At the DD-RSH-CAM level, a Sc substitutional on Be in alpha-BeO shows a shortest Sc–O separation, defect charge -3 of 1.96 Å, a Δr(Sc) from the lattice site, q = -3 of 0.48 Å, a shortest Sc–O separation, defect charge -5 of 1.98 Å and a Δr(Sc) from the lattice site, q = -5 of 0.37 Å.
At the r²SCAN level, Sc on Ge's site in α-quartz GeO2 (space group P3121) shows a shortest Sc–O separation, defect charge +3 of 1.87 Å, a Δr(Sc) from the lattice site, q = +3 of 1.54 Å, a shortest Sc–O separation, defect charge 0 of 1.92 Å, a Δr(Sc) from the lattice site, q = 0 of 0.64 Å, a shortest Sc–O separation, defect charge -1 of 1.96 Å and a Δr(Sc) from the lattice site, q = -1 of 0.16 Å.